the strontium calcium ruthenium hydride SrCaRuH<sub>6</sub> in F-43m was studied in PBEsol, where its static dielectric constant equals 11.7.
SrSO<sub>2</sub> in Aea2 was studied in PBEsol, where its static dielectric constant equals 9.5.
RbAlSe2 in C2/c was studied in PBEsol, where its static dielectric constant equals 8.7.
Al<sub>2</sub>TeSe<sub>4</sub> in I4/m was studied in PBEsol, where its static dielectric constant equals 16.9.
MgAg<sub>2</sub>SiSe<sub>4</sub> in I-42m was studied in PBEsol (remark: doubtful), where its static dielectric constant equals 10.0.
the lutetium aluminum tantalum oxide LuAlTa<sub>2</sub>O<sub>8</sub> in P2 was studied in PBEsol, where its static dielectric constant equals 21.2.
the cesium copper zinc selenide CsCuZnSe<sub>2</sub> in Cmme was studied in PBEsol, where its static dielectric constant equals 10.5.
the potassium mercury thallium telluride KHgTlTe in F-43m was studied in PBEsol (remark: doubtful), where its static dielectric constant equals 22.6.
Na<sub>6</sub>H<sub>2</sub>Cl<sub>3</sub>F in Cm was studied in PBEsol, where its static dielectric constant equals 9.4.
AlGaSiO<sub>5</sub> in Cmc2<sub>1</sub> was studied in PBEsol, where its static dielectric constant equals 16.1.
chalcopyrite CdSiAs<sub>2</sub> was studied in PBEsol (remark: doubtful), where its static dielectric constant equals 16.1.
ordered Zn<sub>0.75</sub>Cd<sub>0.25</sub>O<sub>2</sub> in R-3 was studied in PBEsol, where its static dielectric constant equals 10.7.
the calcium carbide Ca<sub>2</sub>C<sub>3</sub> in Pnnm was studied in PBEsol, where its static dielectric constant equals 11.5.
Ga<sub>4</sub>Al<sub>2</sub>As<sub>3</sub>P<sub>3</sub> in C2 was studied in PBEsol (remark: doubtful), where its static dielectric constant equals 13.0.
the barium sulfide BaS<sub>2</sub> in C2/c was studied in PBEsol, where its static dielectric constant equals 10.3.
Within PBEsol, ordered Na<sub>0.75</sub>Li<sub>0.25</sub>S in C222 is found to have a static dielectric constant of 5.6.
Measurements on TiO2 (phase not stated) find a static permittivity of 104 (ceramic, 298 K, at 100 MHz). Within PBEsol, the titanium oxide TiO<sub>2</sub> in P6<sub>2</sub>22 is found to have a static dielectric constant of 8.1.
ordered In<sub>0.6</sub>Al<sub>0.4</sub>P<sub>0.8</sub>As<sub>0.2</sub> in C2 was studied in PBEsol (remark: doubtful), where its static dielectric constant equals 12.9.
Within PBEsol, rhombohedral calcium tin nitride CaSnN₂ in R3̄m, rhombohedral is found to have a static dielectric constant of 22.4.
Within PBEsol, AlGa<sub>2</sub>B<sub>3</sub>N<sub>6</sub> in P31m is found to have a static dielectric constant of 10.4.
Within PBEsol, BeCd3TeSe3 in R3m (remark: doubtful) is found to have a static dielectric constant of 11.1.
Within PBEsol, ordered Mg<sub>1.5</sub>Zn<sub>0.5</sub>AgF<sub>5</sub> in Cm is found to have a static dielectric constant of 6.9.
ordered AlP<sub>0.75</sub>As<sub>0.25</sub> in P3m1 was studied in PBEsol, where its static dielectric constant equals 10.9.
Within PBEsol, Ti2Pt2GeSi in R3m (remark: doubtful) is found to have a static dielectric constant of 23.5.